* trigonal AlTa2Zr2C3 (P3m1, #156), Ge substituting for C (GeC) (site 4 of 6), substitution level 1/24: MACE-MPA-0 (machine-learned potential) substitution energy 3.78 eV
* hexagonal Ti (P6/mmm, #191), substitutional Al impurity (AlTi) (14-fold site), substitution level 1/36: r2SCAN+D3(BJ)-ATM substitution energy -0.93 eV
* rhombohedral NiCa4 (R-3m, #166), Co substituting for Ni (CoNi), substitution level 1/7: LDA (remark: doubtful: it includes the strain energy of another functional's geometry) substitution energy 0.95 eV
* rocksalt ZrC (Fm-3m, #225), Ga substituting for Zr (GaZr), substitution level 1/16: r²SCAN substitution energy 5.98 eV
* tetragonal AuPtCa2 (P4/mmm, #123), Cu substituting for Au (CuAu), substitution level 1/8: r2SCAN+SOC (remark: doubtful: it includes the strain energy of another functional's geometry) substitution energy 1.56 eV
* cubic BiAg4Sb (F-43m, #216), Ge substituting for Bi (GeBi), substitution level 1/4: r2SCAN+SOC (remark: doubtful: it includes the strain energy of another functional's geometry) substitution energy 0.22 eV
* AlNb2C MAX phase (P63/mmc, #194), Cd substituting for Al (CdAl), substitution level 1/8: BEEF-vdW (remark: doubtful: it includes the strain energy of another functional's geometry) substitution energy 1.22 eV
* rhombohedral SnSr4O6 (R-3c, #167), Sb substituting for Sn (SbSn), substitution level 1/4: PET-OMat-S (machine-learned potential) substitution energy 0.61 eV
* CoPd3Si4 (Pm), Ni substituting for Co, 1 in 4: OFR2 (remark: doubtful: it includes the strain energy of another functional's geometry) substitution energy 0.13 eV
* monoclinic TaLa2KO6 (C2/m, #12), Cl substituting for O (ClO) (site 1 of 4), substitution level 1/24: PBEsol substitution energy 4.08 eV
* trigonal Al9CoMoNb (P312, #149), Ga substituting for Al (GaAl) (site 3 of 4), substitution level 1/27: PBEsol substitution energy 0.25 eV
* AlVO4 (P2/c), Mg substituting for Al, 1 in 4: LDA (remark: doubtful: it includes the strain energy of another functional's geometry) substitution energy 3.44 eV
* tetragonal Ga2MnCr3 (P4mm, #99), Al substituting for Ga (AlGa) (next to 6 Cr, 4 Ga and 4 Mn), substitution level 1/8: r2SCAN+rVV10 substitution energy -0.34 eV
* tetragonal Cu3MgCa2As4 (P-4m2, #115), Au substituting for Cu (AuCu) (4-fold site), substitution level 1/12: r²SCAN substitution energy -0.17 eV
* trigonal Al6CoSi2 (P31m, #157), Ni substituting for Si (NiSi), substitution level 1/12: PET-OMat-S (machine-learned potential) substitution energy -1.27 eV
* monoclinic Be2Cl3I (Cm, #8), Cu substituting for Be (CuBe), substitution level 1/12: r2SCAN+D3(BJ) substitution energy 2.85 eV